Q: What does rev-vdW-DF2//r2SCAN+rVV10 give for the reaction N-AlCl2* + NH3 → N-AlCl(NH2)* + HCl (co-reactant's ligand exchange; following N-H* + AlCl3 → N-AlCl2* + HCl; the grafted Al is bonded to one N and two NH2 of the surface) on β-Si₃N₄(0001) bearing 6.0 NH₂ groups and 6.0 NH groups per nm² (1.50 nm² supercell) (remark: not checked against measurements)?
A: The binding energy before reaction (negative if bound) is -0.41 eV, the overall reaction energy, from separated reactants to separated products is 1.19 eV, the best-site reaction energy including product desorption, from separated reactants to separated products (best of the sites found) is 0.88 eV, the reaction energy from separated reactants to adsorbed products, before desorption is -0.11 eV and the desorption energy of the gaseous product is 1.30 eV.

Task: estimate the r2SCAN+rVV10 result for a stack of α-In2Se3 (fourfold side down), α-In2Se3 (fourfold side down) and α-In2Se3 (fourfold side up) (bottom to top) in AbBcA BaAcB AcBbA stacking (sites lettered from the bottom, anions in capitals) (remark: not checked against measurements; rough, as the gap is nearly or fully closed).
Answer: VBM with respect to the top-side vacuum level (at 0.30 of the way from Γ to M) -5.277 eV, layer-projected weight of the valence band maximum (VBM) on layer 1 from the bottom 0.00 %, layer-projected weight of the valence band maximum (VBM) on layer 2 from the bottom 63 %, layer-projected weight of the valence band maximum (VBM) on layer 3 from the bottom 37 %, Γ-valley conduction band edge Ec relative to the vacuum level on the upper side -5.211 eV and contribution of layer 1 from the bottom to the conduction band minimum 90 %

Task: estimate the RPBE//rev-vdW-DF2 result for the reaction NO* → N* + O* on Ni/Si-terminated NiSi(010) (axes b < a < c) (remark: not checked against measurements).
Answer: ΔrE for separately adsorbed species -2.95 eV

Task: estimate the PBEsol on r2SCAN geometries result for Rh_i in amorphous Si₃N₄ (EF = E_CBM − Eg/2) (remark: not checked against measurements; a learned potential made the glass; no lower charge was tried; the guest binds to a flaw of the glass in some cells; this method may prefer other sites).
Answer: minimum-energy charge state q -1 e

Task: estimate the PBEsol + Landauer transport result for the Si-terminated fluorite CoSi2(111) / 8.2 N atoms per nm² / Si-terminated fluorite CoSi2(111) junction (listed from the bottom up, close-packed rows parallel, the two leads twinned) (remark: the same calculation in r2SCAN missed its lab check on sharp joins of pure metals; an idealized interface; may not be converged; a lower structure may exist).
Answer: specific resistance (resistance × area) 6.07 fΩ m², mean electron reflectance 83.5 % and Landauer conductance per unit cross-sectional area 0.1376 ×10¹⁵ S/m²

Task: estimate the r2SCAN result for a Ga atom (bonded to 4 O; 3.64 Å from the defect) at an O vacancy holding one H (charge -1; as H on metal; the missing O was bonded to 2 Ga and 2 Zn; nearest metals Ga at 1.3 Å, Zn at 1.8 Å, Zn at 2.1 Å, Zn at 3.2 Å and Zn at 3.4 Å) in amorphous ternary oxide containing gallium and zinc in a mole ratio of 1 to 1 (remark: not checked against measurements; a learned potential made the glass; metals trap two of the electrons, and in HSE06 such forms are almost never as stable as charge +1; without the cell's charged background, about 0.2 eV higher per unit of positive charge; with the core hole its sign may differ).
Answer: ΔEB(Ga 1s, initial state) with respect to the pristine-film Ga average -0.18 eV and initial-state ΔBE(Ga 1s) vs. the same atom without the defect -0.10 eV

Q: What does r2SCAN+rVV10 give for hydrogenated amorphous silicon carbide (SiC:H) with 42% H (modelled as Si40C44H60) (over 5 cells of 144 atoms) (remark: the glass is a bond-switching model)?
A: The calculated median zone-centre band gap, inclusive of band-tail states is 3.07 eV.

Q: What does r2SCAN+rVV10 give for the reaction NMe3 → C3H8N* + H* (by C-H scission, with the H going to the surface's N; NMe3 = trimethylamine) on clean (100) surface of TiN (surface cell area 1.16 nm²)?
A: The dTS(H–N) of the bond formed in the reaction is 1.18 angstrom, the C–H separation at the saddle point for the bond that breaks is 1.56 angstrom and the lower bound on the imaginary frequency of the transition state is 714 cm^-1.